Task: estimate the TASK result for oxygen vacancy (V_O) close to the interface between amorphous Al₂O₃ and amorphous InGa₃Zn₂O₈ (interface 1, depth 2.6 Å into a-InGa₃Zn₂O₈, CN(Ga) = 1, CN(Zn) = 2) (remark: one site in one model; shallow levels aren't counted; includes a wider rearrangement of the stack; a lower structure may be missing).
Answer: energetically favored charge state with the Fermi level at the top of the valence band of amorphous InGa₃Zn₂O₈ 2 e and stable charge q with the Fermi energy at the amorphous InGa₃Zn₂O₈ conduction-band edge 0.00 e

Task: estimate the TASK result for W on Ga's site near the interface of amorphous HfO2 on amorphous InGa3Zn2O8 (4.0 Å into the amorphous InGa3Zn2O8 from interface 1) (remark: one site in one model; shallow levels aren't counted; includes a wider rearrangement of the stack).
Answer: energetically favored charge state with the Fermi level at the top of the valence band of amorphous InGa₃Zn₂O₈ 3 e and stable charge q with the Fermi energy at the amorphous InGa₃Zn₂O₈ conduction-band edge 2 e